With r²SCAN+U, we obtain for Zn2Ni11O13 (Immm) a formation energy from the elements of -1.29 eV atom⁻¹.
With DFT (r2SCAN), we obtain for LaFeOsSi2 (No. 119) (NM calculation) a formation energy from the elements of -0.57 eV atom⁻¹.
Calculations on K9HC13O(OH)8 (No. 2) with r²SCAN+rVV10 yield a formation energy from the elements of -0.95 eV atom⁻¹.
Calculations on K4Ba5Pt4Zn4C12 (No. 164) (NM calculation) with r²SCAN+rVV10 yield a formation energy from the elements of -0.34 eV atom⁻¹.
With DFT (r2SCAN), we obtain for Sc2BeB2C (No. 187) a formation energy from the elements of -0.72 eV atom⁻¹.
With DFT (r2SCAN), we obtain for K3AuO2 (No. 167) a formation energy from the elements of -1.13 eV atom⁻¹.
Calculations on Ba2Nb2O7 (Cmc21) with DFT (PBEsol) yield a formation energy from the elements of -2.99 eV atom⁻¹.
Calculations on BiTaSeS2 (No. 28) with r²SCAN+D4 yield a formation energy from the elements of -0.86 eV atom⁻¹.
With DFT (r2SCAN), we obtain for Ba2TaP3 (No. 63) a formation energy from the elements of -1.15 eV atom⁻¹.
With DFT (r2SCAN), we obtain for Nb3W5 (Im-3m) a formation energy from the elements of -0.05 eV atom⁻¹.
With DFT (r2SCAN), we obtain for MgSiN2 (No. 166) a formation energy from the elements of -1.08 eV atom⁻¹.
With r²SCAN+rVV10, we obtain for KSc2Zr2C3F2 (No. 166) a formation energy from the elements of -1.77 eV atom⁻¹.
With DFT (r2SCAN), we obtain for Li2Mg30Zn8O39 (No. 123) a formation energy from the elements of -2.62 eV atom⁻¹.
With r²SCAN+rVV10, we obtain for Cs6SbTe5O11F7 (P1) a formation energy from the elements of -1.96 eV atom⁻¹.
Calculations on PtTa7Nb7WO40 (No. 8) with r²SCANh yield a formation energy from the elements of -2.73 eV atom⁻¹.
With DFT (r2SCAN), we obtain for Co4IrPd4 (No. 139) a formation energy from the elements of 0.02 eV atom⁻¹.